formula, symmetry, case, theory, remark, result
Ag3CdAl2, "P-6m2, no. 187", -, r2SCAN, -, magnetic moment 0.00 μB/atom
W3TcAs8, "C2/m, no. 12", -, r2SCAN, the magnetic order is undecided, magnetic moment 0.00 μB/atom
(102) α-PdSn2 surface, -, -, r2SCAN, -, surface energy 0.60 J/m2
Ni2Pt, I4/mmm, "(109) surface, slab: large", r2SCAN, -, adsorption energy of H2O by r2SCAN -0.69 eV; adsorption energy of NH3 by r2SCAN -1.09 eV; adsorption energy of H2O less that of NH3 by r2SCAN 0.40 eV